{"formula": "indium sulfide (In5S7)", "sg": "C2/m", "xc": "isotropic Eliashberg theory in r2SCAN", "superconducting Tc within the isotropic approximation to Eliashberg theory [K]": 0.0}
{"formula": "(111) TlBa2PbTi2Nb2O12 surface", "sg": "P-4m2", "xc": "r2SCAN", "specific surface energy [J m-2]": 0.99}
{"formula": "LuBeScHfO6", "sg": "P2_1", "xc": "r2SCAN", "net spin moment [μ_B/atom]": 0.00}
{"formula": "Ca3GeSe4", "sg": "R-3m", "xc": "r2SCAN+rVV10", "D_calc [g/cm³]": 4.22, "signed distance to the hull of all other phases (positive above) [meV atom⁻¹]": 57, "atomisation energy per atom [eV atom⁻¹]": 4.45}
{"formula": "copper titanium niobium oxide (Cu3Ti2Nb2O12)", "sg": "Pn-3", "xc": "r2SCAN+U", "D_calc [g/cm³]": 5.35, "signed distance to the hull of all other phases (positive above) [meV atom⁻¹]": 16}
{"formula": "lutetium iridium silicide (LuIrSi3)", "sg": "I4mm", "xc": "r2SCAN", "mean atomic volume [Å^3/atom]": 16.6}
{"formula": "barium aluminum antimonide (Ba3Al2Sb4)", "sg": "C2/c", "case": "temperature: 300", "xc": "derived from AMSET without the carriers' screening of phonons (r2SCAN's bands fitted to HSE06's, with spin-orbit coupling), and from the phonons' Boltzmann equation (r2SCAN)", "p-type zT_max at 900 K with κ_lat extrapolated from 300 K": 0.74}
{"formula": "PdPt2Se3", "sg": "P42/mbc", "xc": "HSE06", "theoretical bandgap [eV]": 0.97}
{"formula": "PrB2C2", "sg": "P4/mbm", "xc": "r2SCAN", "formation energy from the elements [eV atom⁻¹]": -0.49}
{"formula": "zinc gallium nitride (ZnGa2N2)", "sg": "R-3m", "xc": "r2SCAN", "theoretical bandgap [eV]": 1.35}
{"formula": "Sr2CaTi3Pd6Sb6", "sg": "P-3m1", "xc": "r2SCAN", "theoretical bandgap [eV]": 0.00}
{"formula": "LuPtSn intermetallic", "sg": "F-43m", "xc": "r2SCAN", "D_calc [g/cm³]": 11.65, "signed distance to the hull of all other phases (positive above) [meV atom⁻¹]": 12, "atomisation energy per atom [eV atom⁻¹]": 5.51, "density of states at the Fermi energy [per eV per atom]": 0.82}
{"formula": "Ag2MgGeTe4", "sg": "Pc", "xc": "derived from AMSET without the carriers' screening of phonons (r2SCAN's bands fitted to HSE06's, with spin-orbit coupling), and from the phonons' Boltzmann equation (r2SCAN)", "p-type zT_max at 900 K with κ_lat extrapolated from 300 K": 2.39}
{"formula": "CuAs2Te2", "sg": "R-3m", "xc": "rev-vdW-DF2", "D_calc [g/cm³]": 6.48, "density of states at the Fermi energy [per eV per atom]": 0.67}
{"formula": "rhenium nickel boride (ReNiB)", "sg": "Pnma", "xc": "Meep, on r2SCAN", "photomask dense-line image contrast [%]": 94.9, "mask ΔBF between two pitches [nm]": 6.5}
{"formula": "SiTe2", "sg": "P2_1/c", "case": "temperature: 300", "xc": "r2SCAN", "r2SCAN BTE lattice thermal conductivity along c at room temperature [W m⁻¹ K⁻¹]": 0.70}
{"formula": "indium tin oxide (In3SnO6)", "sg": "Ia-3", "xc": "r2SCAN", "theoretical bandgap [eV]": 0.00}
{"formula": "lithium aluminum fluoride (LiAlF4)", "sg": "P2_1/c", "xc": "a learned potential, on a structure that the potential relaxed and DFT didn't", "mean atomic volume of the structure optimised with a machine-learned potential and not with DFT [Å^3/atom]": 9.53, "formation energy from a machine-learning potential on its own relaxed structure without DFT relaxation [eV atom⁻¹]": -3.694, "energy relative to competing phases from a machine-learning potential, on a geometry optimized with the potential but not with DFT [meV atom⁻¹]": 12}
{"formula": "Ca2InO(OH)3", "sg": "R3m", "case": "gap: HSE06, wavelength: 589, thickness: 500", "xc": "r2SCAN with independent particles and HSE06's gap, where absorption reaches 1 per μm", "remark": "by direct transitions alone, 0.56 eV above the indirect gap", "threshold energy hν for an absorption coefficient of 1 per micron [eV]": 2.09}
{"formula": "magnesium manganese oxide (Mg3MnO4)", "sg": "Pm-3m", "case": "temperature: 300, grain: 20", "xc": "Boltzmann equation in PET-OMat, on a structure that the potential relaxed and DFT didn't", "remark": "without scattering by spins", "bb component of the lattice thermal conductivity tensor at room temperature (BTE with MLIP force constants) [W m⁻¹ K⁻¹]": 17.22, "phonon thermal conductivity along the c axis at room temperature from the BTE with an ML potential [W m⁻¹ K⁻¹]": 17.22, "direction-averaged κL for 20 nm grains at room temperature from the phonon BTE with an MLIP [W m⁻¹ K⁻¹]": 6.60}
{"formula": "magnesium bismuth antimonide (Mg3BiSb5)", "sg": "R3m", "xc": "r2SCAN+rVV10", "bulk modulus [GPa]": 39}
{"formula": "orthorhombic I TiO2", "xc": "r2SCAN+U", "bulk modulus [GPa]": 247, "experiment": "TiO2 (phase not stated): bulk modulus 214 GPa (adiabatic)"}
{"formula": "magnesium carbide (Mg2C)", "sg": "P4_2/mnm", "xc": "r2SCAN", "net spin moment [μ_B/atom]": 0.00}
{"formula": "MgAl8O12(NO3)2", "sg": "P-3", "xc": "r2SCAN+rVV10", "net spin moment [μ_B/atom]": 0.00}
{"formula": "K2Ag3S2I", "sg": "R-3m", "xc": "the Bethe-Salpeter equation (on r2SCAN's bands)", "Eb^BSE (lowest singlet exciton) [eV]": 0.415, "energy of the first bright exciton relative to the lowest singlet exciton [meV]": 0.000, "E(first non-dark singlet) − E(S1) [meV]": 0.000, "total oscillator strength per unit volume of the lowest-energy bright exciton [per nm³]": 1.79, "f_osc (first bright exciton, optimal polarization) [per nm³]": 2.7}
{"formula": "Cs2MgHfO4", "sg": "I-4", "case": "(100) surface", "xc": "r2SCAN", "remark": "may be polar", "specific surface energy [J m-2]": 1.61}
{"formula": "A7 P", "sg": "R-3m", "xc": "anisotropic Eliashberg theory in r2SCAN", "anisotropic Migdal–Eliashberg critical temperature Tc (r²SCAN, SOC-corrected where applicable) [K]": 1.3}
{"formula": "Tl5SrTiVS8", "sg": "P2", "xc": "r2SCAN+rVV10", "mean atomic volume [Å^3/atom]": 26.4}
{"formula": "Fe5Co2Sn intermetallic", "sg": "R-3m", "xc": "r2SCAN", "maximum local moment m_max [Bohr magnetons]": 3.01, "saturation magnetisation μ_0M_s [T]": 1.92, "magnitude of the spin polarisation P at the Fermi energy [%]": 28, "energetic preference for ferromagnetism over the lowest-lying alternative ordering [meV per magnetic atom]": 48}
{"formula": "Li4Cu8GeSi3", "sg": "Pm-3m", "xc": "r2SCAN", "smallest principal plasma frequency ħω_p [eV]": 7.36, "Ep,mid/Ep,max of the three principal plasma energies": 1, "planar-surface αs [%]": 29, "daylight transmittance at a film thickness of 10 nm [%]": 72, "plasmonic FOM (−Re ε/Im ε) at 633 nm": 2.31, "reflectance (633 nm) [%]": 71}
{"formula": "barium magnesium lead antimonide (BaMgPbSb)", "sg": "P-3m1", "xc": "optB86b-vdW", "D_calc [g/cm³]": 5.99, "signed distance to the hull of all other phases (positive above) [meV atom⁻¹]": 10, "density of states at the Fermi energy [per eV per atom]": 0.01}
{"formula": "ErGaO3", "sg": "P63cm", "xc": "r2SCAN", "formation energy from the elements [eV atom⁻¹]": -3.05}